First-principles data

| compound | space group | theory | result |
|---|---|---|---|
| orthorhombic HfTa3Ga2 | Fmm2 | DFT-r2SCAN | avg. Bader charge (Hf) 1.26 e; avg. Bader charge (Ta) 0.41 e; avg. Bader charge (Ga) -1.25 e |
| triclinic C24H24I6N12O2 | P-1 | r2SCAN+rVV10 | avg. Bader charge (C) 0.58 e; avg. Bader charge (H) 0.24 e; avg. Bader charge (O) -1.27 e; avg. Bader charge (N) -1.30 e; avg. Bader charge (I) -0.25 e |
| cubic MnAuZn2 | Fm-3m | DFT-r2SCAN | avg. Bader charge (Mn) 0.69 e; avg. Bader charge (Au) -1.10 e; avg. Bader charge (Zn) 0.21 e |
| tetragonal Hf2ZrPd4Sb4 | I-42m | DFT-r2SCAN | avg. Bader charge (Hf) 1.75 e; avg. Bader charge (Zr) 1.70 e; avg. Bader charge (Pd) -1.03 e; avg. Bader charge (Sb) -0.27 e |
| monoclinic Dy3Co2Ge4 | C2/m | DFT-r2SCAN | avg. Bader charge (Dy) 1.51 e; avg. Bader charge (Co) -0.36 e; avg. Bader charge (Ge) -0.95 e |
| Ba2NpCmO6 | C2/m | r2SCAN+U | avg. Bader charge (Ba) 1.57 e; avg. Bader charge (Np) 2.63 e; mean net atomic charge of curium from Bader analysis 2.09 e; avg. Bader charge (O) -1.31 e |
| tetragonal Sc2Mg2Ag2AuZn | P-4m2 | DFT-r2SCAN | avg. Bader charge (Sc) 1.55 e; avg. Bader charge (Mg) 1.55 e; avg. Bader charge (Ag) -1.44 e; avg. Bader charge (Au) -1.97 e; avg. Bader charge (Zn) -1.33 e |
| orthorhombic Pd6Au5Bi | Immm | DFT-r2SCAN | avg. Bader charge (Pd) -0.01 e; avg. Bader charge (Au) -0.15 e; avg. Bader charge (Bi) 0.78 e |